At the optB88-vdW level, Rb2SeI4 (I4/mmm) shows a Debye temperature from elastic constants of 115.9 K.
According to PBEsol, CaP4 (P21/c) has a Debye temperature from elastic constants of 357.4 K.
At the PBEsol level, TaAgCu2 (P4/mmm) shows a Debye temperature from elastic constants of 271.8 K.
At the PBEsol level, Y3CuZrS7 (P63mc) shows a Debye temperature from elastic constants of 162.6 K.
At the LDA level, CdCaTe2 (P4/mmm) shows a Debye temperature from elastic constants of 214.4 K.
According to PBEsol, RuWO4 (I41md) has a Debye temperature from elastic constants of 514.7 K.
At the PET-OMAD-S (machine-learned potential) level, CdHg3Se3Te (Cm) shows a Debye temperature from elastic constants of 141.0 K.
At the LDA level, RbLi2ScAs2 (P-3m1) shows a Debye temperature from elastic constants of 323.7 K.
According to PBEsol, Ta2WCo (Fm-3m) has a Debye temperature from elastic constants of 330.3 K.
According to PBEsol, ordered Sc0.5Ga0.5N (R-3m) has a Debye temperature from elastic constants of 724.3 K.
According to SevenNet-l3i5 (machine-learned potential), In5As3SO2 (Pmm2) has a Debye temperature from elastic constants of 193.8 K.
According to PBEsol, VPd2Ag (P4/mmm) has a Debye temperature from elastic constants of 344.9 K.